Calculated properties

* Ag5Sr [F-43m]: r2SCAN+D3(BJ)+SOC density of states within about 0.2 eV of the Fermi energy 0.476 states/eV per atom
* YPb2 [Cmcm], +1.5% biaxial strain in the (100) plane: r2SCAN+SOC (remark: doubtful) density of states within about 0.2 eV of the Fermi energy 0.498 states/eV per atom
* SnV2 [I4/mmm], biaxial ε∥ = +2%, (100) plane: LDA density of states within about 0.2 eV of the Fermi energy 0.609 states/eV per atom, Fermi velocity averaged over the Fermi surface 3.598 10⁵ m/s, energy relative to the unstrained structure 9.911 meV per atom, average in-plane stress (σxx + σyy)/2 (tensile > 0) 5.242 GPa
* Nb2MoAu [Fm-3m]: LDA density of states within about 0.2 eV of the Fermi energy 0.985 states/eV per atom, Fermi velocity averaged over the Fermi surface 3.341 10⁵ m/s
* AlCuCa [P-62m]: SCAN density of states within about 0.2 eV of the Fermi energy 0.517 states/eV per atom
* VRu2Zn [P4/mmm]: PBEsol density of states within about 0.2 eV of the Fermi energy 0.686 states/eV per atom, Fermi velocity averaged over the Fermi surface 3.504 10⁵ m/s
* AuAgPt2 [P2/m], biaxial ε∥ = +1%, (001) plane: r2SCAN+SOC density of states within about 0.2 eV of the Fermi energy 0.489 states/eV per atom, Fermi velocity averaged over the Fermi surface 5.754 10⁵ m/s, energy relative to the unstrained structure 3.201 meV per atom, average in-plane stress (σxx + σyy)/2 (tensile > 0) 3.002 GPa
* GaZnY [P6_3mc], 4 GPa: MS1 density of states within about 0.2 eV of the Fermi energy 0.181 states/eV per atom
* Nb2Ta3 [C2/m]: r²SCAN density of states within about 0.2 eV of the Fermi energy 1.332 states/eV per atom
* GaTa2C [R3m]: r²SCAN density of states within about 0.2 eV of the Fermi energy 0.325 states/eV per atom, Fermi velocity averaged over the Fermi surface 5.881 10⁵ m/s, unscreened plasma energy averaged over polarisation directions 5.121 eV, ħω_p,ab 6.005 eV, intraband plasma energy for polarisation parallel to the c axis 2.564 eV, ⟨ρλ⟩ (orientational average) 13.10 10⁻¹⁶ Ω m²
* A15 V3Au [Pm-3n], +1.6% biaxial strain in the (110) plane: mBEEF density of states within about 0.2 eV of the Fermi energy 1.615 states/eV per atom, energy relative to the unstrained structure 0.897 meV per atom, average in-plane stress (σxx + σyy)/2 (tensile > 0) 3.154 GPa
* PdNiNb [I4mm]: PBEsol density of states within about 0.2 eV of the Fermi energy 0.684 states/eV per atom, Fermi velocity averaged over the Fermi surface 3.189 10⁵ m/s
* SrPt4Ag [F-43m], on the lattice of CaPt4Ag: WC density of states within about 0.2 eV of the Fermi energy 0.586 states/eV per atom
* Zn3Au4Sc [P4/mmm], in the unit cell of TiAu4Zn3: HSE06 density of states within about 0.2 eV of the Fermi energy 0.280 states/eV per atom
* PdPtSc2 [Fm-3m]: SG4 density of states within about 0.2 eV of the Fermi energy 0.663 states/eV per atom, Fermi velocity averaged over the Fermi surface 5.690 10⁵ m/s, unscreened plasma energy averaged over polarisation directions 5.980 eV, ⟨ρλ⟩ (orientational average) 8.702 10⁻¹⁶ Ω m²
* AlAuHf [P6_3/mmc]: LDA density of states within about 0.2 eV of the Fermi energy 0.751 states/eV per atom
* Ir2BaP2 [I4/mmm], in the unit cell of BaIr2As2: r²SCAN density of states within about 0.2 eV of the Fermi energy 0.528 states/eV per atom, unscreened plasma energy averaged over polarisation directions 4.127 eV, ħω_p,ab 4.244 eV, intraband plasma energy for polarisation parallel to the c axis 3.883 eV, ⟨ρλ⟩ (orientational average) 15.85 10⁻¹⁶ Ω m², basal-plane ρλ 15.26 10⁻¹⁶ Ω m²
* Ge3C [P3m1]: TASK density of states within about 0.2 eV of the Fermi energy 0.106 states/eV per atom
* ordered TaGe0.5Si1.5 [Cm]: PBEsol density of states within about 0.2 eV of the Fermi energy 0.274 states/eV per atom, G_VRH 146.8 GPa, Young's modulus (Voigt–Reuss–Hill average) 348.2 GPa, unscreened plasma energy averaged over polarisation directions 5.573 eV, ⟨ρλ⟩ (orientational average) 13.17 10⁻¹⁶ Ω m², isotropic Poisson ratio (VRH) 0.186
* ZnAgAu2 [P4/mmm]: rMS-RPBEl density of states within about 0.2 eV of the Fermi energy 0.265 states/eV per atom, Fermi velocity averaged over the Fermi surface 11.45 10⁵ m/s
* Ir2YMg2 [I4/mmm], in the unit cell of Mg2YFe2: r2SCAN+SOC density of states within about 0.2 eV of the Fermi energy 0.481 states/eV per atom
* W3Ge [P4/mmm]: WC density of states within about 0.2 eV of the Fermi energy 0.824 states/eV per atom, Fermi velocity averaged over the Fermi surface 4.557 10⁵ m/s
* ZnSc2 [I4/mmm]: TPSS density of states within about 0.2 eV of the Fermi energy 1.351 states/eV per atom, Fermi velocity averaged over the Fermi surface 1.896 10⁵ m/s
* Mn3FeB2 [Fmm2], biaxial ε∥ = -1%, (001) plane: PBEsol density of states within about 0.2 eV of the Fermi energy 0.914 states/eV per atom, energy relative to the unstrained structure 2.068 meV per atom, average in-plane stress (σxx + σyy)/2 (tensile > 0) -4.512 GPa